Simulation summary

formula	space group	method	remark	mean Fermi velocity [10⁵ m/s]
ZrN	P63/mmc	GGA-PBEsol	doubtful	4.724